DFT results

HfNbV2N4 (P4/mmm) was studied in SCAN (remark: doubtful: it includes the strain energy of another functional's geometry), where its E_f equals -1.39 eV atom⁻¹.
HfMn2As2 (I4/mmm) was studied in HSE, where its DOS within ~0.2 eV of EF equals 0.433 states/eV per atom, its modulus of rigidity (Hill average) equals 76.42 GPa, its Hill-averaged Young's modulus equals 202.5 GPa, its elastic modulus C11 equals 305.0 GPa, its elastic modulus C12 equals 128.2 GPa and its elastic modulus C13 equals 136.5 GPa.
Within DFT-LDA, NiRhTe (F-43m) is found to have a theoretical Eg of 0.00 eV.
MnFe3PtNi3 (Imm2) ((001) biaxial strain, ε = -1%) was studied in PET-OMat-S (machine-learned potential), where its strain energy per atom equals 1.259 meV per atom and its ⟨σ∥⟩ (tension positive) equals -1.678 GPa.
Ta5Nb4 (I4/mmm) (+3% uniaxial deformation along [001]) was studied in GGA-PBEsol, where its cell volume per atom equals 17.7 Å³/atom.
Sc2SbO2 (I4/mmm) was studied in BEEF-vdW, where its cell volume per atom equals 17.1 Å³/atom.
Within vdW-DF-C09, Zn2HgP6F6 (C2/m) is found to have a lowest zone-center optical phonon frequency (negative if imaginary) of -62.51 cm-1.
TiW2CrN4 (P3m1) (-3.6% equibiaxial strain in (0001), other strain components zero) was studied in GGA-PBEsol, where its DOS within ~0.4 eV of EF equals 0.446 states/eV per atom, its strain energy per atom equals 72.38 meV per atom and its ⟨σ∥⟩ (tension positive) equals -36.83 GPa.
Within GGA-PBEsol, Ta2MnCuPt12 (I4/mmm) (+1% biaxial strain in the (001) plane) is found to have a net magnetization of 0.28 μB per atom.
Within GGA-PBEsol, Ca2MoO4 (I4/mmm) is found to have an E_f of -2.58 eV atom⁻¹.
La4ZnAg2Ga (R3m) (R3m configuration, 25% heteroatomic pairs) was studied in BEEF-vdW, where its theoretical Eg equals 0.00 eV.
Within optB88-vdW, Ta2TiSi3C6 (P3m1) (remark: doubtful: the average over energy may be far from the value at the Fermi level itself, and can even change the other way) is found to have a DOS within ~0.4 eV of EF of 0.308 states/eV per atom.